DFT results

r2SCAN run on (001) TcSr2O4 surface in I4/mmm, 19.2 Å film finished: electronic DOS in a window of about ±0.2 eV centered on the Fermi energy = 0.315 states/eV per atom